Calculated properties

Mg2AgO6Br (space group R3); EV93; optical reflectivity at a wavelength of 589 nm 25.62 %; index of refraction at 589 nm 2.505; absorption index k at 589 nm 1.089; index of refraction at 193 nm 0.939; absorption index k at 193 nm 1.631
VMo2 (space group P21/m); rMS-RPBEl; optical reflectivity at a wavelength of 589 nm 61.12 %; index of refraction at 589 nm 3.804; absorption index k at 589 nm 4.007; index of refraction at 193 nm 0.799; absorption index k at 193 nm 2.979
FeMoF6 (space group R-3), constrained to the CuMoF6 lattice; GGA-PBEsol; optical reflectivity at a wavelength of 589 nm 4.253 %; index of refraction at 589 nm 1.467; absorption index k at 589 nm 0.207; index of refraction at 193 nm 1.748; absorption index k at 193 nm 0.651
Cu2PbAs2 (space group I-42d); OFR2; optical reflectivity at a wavelength of 589 nm 44.78 %; index of refraction at 589 nm 2.529; absorption index k at 589 nm 2.422; index of refraction at 193 nm 1.143; absorption index k at 193 nm 2.082
NiAu2 (space group I4/mmm); DFT-LDA; optical reflectivity at a wavelength of 589 nm 60.56 %; index of refraction at 589 nm 2.409; absorption index k at 589 nm 3.579; index of refraction at 193 nm 1.407; absorption index k at 193 nm 1.723
SrMg2Pd (space group Cmcm); r2SCAN meta-GGA; optical reflectivity at a wavelength of 589 nm 65.62 %; index of refraction at 589 nm 1.313; absorption index k at 589 nm 3.151; index of refraction at 193 nm 0.695; absorption index k at 193 nm 1.126
rock salt tin telluride (space group Fm-3m), uniaxially strained by +1% along [111]; GGA-PBEsol; optical reflectivity at a wavelength of 589 nm 72.82 %; index of refraction at 589 nm 3.191; absorption index k at 589 nm 5.421; index of refraction at 193 nm 1.476; absorption index k at 193 nm 2.111 [experiment: unstrained SnTe (Fm-3m): refractive index 6.5 (at 1000 nm, 298 K)]
antiperovskite Sc3InN (space group Pm-3m), uniaxially strained by +1.5% along [001]; TPSS; optical reflectivity at a wavelength of 589 nm 50.73 %; index of refraction at 589 nm 4.029; absorption index k at 589 nm 2.723; index of refraction at 193 nm 1.123; absorption index k at 193 nm 1.995
CrV3C2N2 (space group P-6m2); r2SCAN meta-GGA; optical reflectivity at a wavelength of 589 nm 52.59 %; index of refraction at 589 nm 3.672; absorption index k at 589 nm 3.025; index of refraction at 193 nm 2.338; absorption index k at 193 nm 2.294
AgZn2GaO4 (space group C2); GGA-PBEsol (remark: doubtful: it relaxed to a cell whose proportions differ from the given one's by over 8%); optical reflectivity at a wavelength of 589 nm 14.35 %; index of refraction at 589 nm 2.124; absorption index k at 589 nm 0.399; index of refraction at 193 nm 2.082; absorption index k at 193 nm 0.686
ReNiZn4Cd2 (space group P4/mmm); r2SCAN meta-GGA; optical reflectivity at a wavelength of 589 nm 44.29 %; index of refraction at 589 nm 3.168; absorption index k at 589 nm 2.318; index of refraction at 193 nm 1.202; absorption index k at 193 nm 2.496
TiCo5Al4 (space group P4/mmm); GGA-PBEsol; optical reflectivity at a wavelength of 589 nm 48.94 %; index of refraction at 589 nm 3.111; absorption index k at 589 nm 2.733; index of refraction at 193 nm 1.841; absorption index k at 193 nm 2.189
Ta3NbAl12 (space group Im-3m); LAK; optical reflectivity at a wavelength of 589 nm 66.06 %; index of refraction at 589 nm 1.326; absorption index k at 589 nm 3.197; index of refraction at 193 nm 1.852; absorption index k at 193 nm 2.972
PdNi3Ge2 (space group P4mm); SCAN; optical reflectivity at a wavelength of 589 nm 53.98 %; index of refraction at 589 nm 3.070; absorption index k at 589 nm 3.181; index of refraction at 193 nm 1.519; absorption index k at 193 nm 1.916
PdTe5 (space group C2/m), (001) plane strained biaxially by +2%; GGA-PBEsol (remark: doubtful: it relaxed to a cell whose proportions differ from the given one's by over 8%); optical reflectivity at a wavelength of 589 nm 79.33 %; index of refraction at 589 nm 1.898; absorption index k at 589 nm 5.323; index of refraction at 193 nm 1.586; absorption index k at 193 nm 1.596
ZrNb2Ti3Ge2Si (space group Amm2); GGA-PBEsol; optical reflectivity at a wavelength of 589 nm 54.25 %; index of refraction at 589 nm 2.561; index of refraction at 193 nm 1.754; absorption index k at 193 nm 2.123
Hg3GeS2Se2 (space group Cmmm); r2SCAN meta-GGA; optical reflectivity at a wavelength of 589 nm 40.73 %; index of refraction at 589 nm 3.416; index of refraction at 193 nm 1.040; absorption index k at 193 nm 1.693
tetragonal silver indium selenide, uniaxially strained by +0.8% along [001]; GGA-PBEsol; optical reflectivity at a wavelength of 589 nm 32.20 %; index of refraction at 589 nm 3.005; absorption index k at 589 nm 1.300; index of refraction at 193 nm 1.676; absorption index k at 193 nm 1.947 [experiment: unstrained AgInSe2 (chalcopyrite, I-42d): refractive index 2.62 (at 10600 nm)]
Nb3WCN2 (space group Imm2); r2SCAN meta-GGA; optical reflectivity at a wavelength of 589 nm 58.45 %; index of refraction at 589 nm 3.765; index of refraction at 193 nm 1.887; absorption index k at 193 nm 2.080
TiMoNiAl5 (space group Pmm2); r2SCAN meta-GGA; optical reflectivity at a wavelength of 589 nm 46.29 %; index of refraction at 589 nm 3.261; absorption index k at 589 nm 2.476; index of refraction at 193 nm 1.706; absorption index k at 193 nm 3.079
HAlS2 (space group Pmn21); HSE06+D3(BJ) (remark: doubtful); optical reflectivity at a wavelength of 589 nm 15.56 %; index of refraction at 589 nm 2.303; absorption index k at 589 nm 0.000
BaRhCoSn2 (space group P4/nmm); r2SCAN meta-GGA; optical reflectivity at a wavelength of 589 nm 52.06 %; index of refraction at 589 nm 2.489; absorption index k at 589 nm 2.931; index of refraction at 193 nm 1.617; absorption index k at 193 nm 1.843
Hg2Ge2SeS (space group P2_1/m); r2SCAN meta-GGA; optical reflectivity at a wavelength of 589 nm 54.14 %; index of refraction at 589 nm 4.250; absorption index k at 589 nm 3.083; index of refraction at 193 nm 1.072; absorption index k at 193 nm 1.975
ZnIn2SnSb4 (space group Amm2); r2SCAN meta-GGA; optical reflectivity at a wavelength of 589 nm 37.63 %; index of refraction at 589 nm 3.679; absorption index k at 589 nm 1.305; index of refraction at 193 nm 0.788; absorption index k at 193 nm 2.067
SnTiH6 (space group Fm-3m); GGA-PBEsol; optical reflectivity at a wavelength of 589 nm 9.143 %; index of refraction at 589 nm 1.700; absorption index k at 589 nm 0.441; index of refraction at 193 nm 0.905; absorption index k at 193 nm 1.656
NiAs-type scandium monotelluride, (10-10) plane strained biaxially by -1%; r2SCAN meta-GGA; optical reflectivity at a wavelength of 589 nm 21.26 %; index of refraction at 589 nm 1.783; absorption index k at 589 nm 1.146; index of refraction at 193 nm 1.994; absorption index k at 193 nm 2.316
rock salt yttrium nitride (space group Fm-3m), uniaxially strained by -0.75% along [001]; GGA-PBEsol; optical reflectivity at a wavelength of 589 nm 28.42 %; index of refraction at 589 nm 2.830; absorption index k at 589 nm 1.070; index of refraction at 193 nm 2.513; absorption index k at 193 nm 1.267
Zr2S3 (space group C2/m), uniaxially strained by -2.25% along [100]; r2SCAN meta-GGA; optical reflectivity at a wavelength of 589 nm 32.75 %; index of refraction at 589 nm 1.417; absorption index k at 589 nm 1.609; index of refraction at 193 nm 2.279; absorption index k at 193 nm 1.705
ZrTaGaC (space group P-3m1); r2SCAN meta-GGA; optical reflectivity at a wavelength of 589 nm 46.86 %; index of refraction at 589 nm 3.546; absorption index k at 589 nm 2.455; index of refraction at 193 nm 2.016; absorption index k at 193 nm 2.172
In6AsSb5 (space group Pmmm); v2-sregTM; optical reflectivity at a wavelength of 589 nm 78.04 %; index of refraction at 589 nm 2.650; absorption index k at 589 nm 5.912; index of refraction at 193 nm 0.309; absorption index k at 193 nm 2.148
CeReIn5 (space group P4/mmm); GGA-PBEsol; optical reflectivity at a wavelength of 589 nm 49.44 %; index of refraction at 589 nm 2.829; absorption index k at 589 nm 2.778; index of refraction at 193 nm 0.991; absorption index k at 193 nm 2.546
TaVSi6C8 (space group Pm), uniaxially strained by -1.5% along [100]; r2SCAN meta-GGA; optical reflectivity at a wavelength of 589 nm 28.80 %; index of refraction at 589 nm 3.263; absorption index k at 589 nm 0.396; index of refraction at 193 nm 2.862; absorption index k at 193 nm 1.352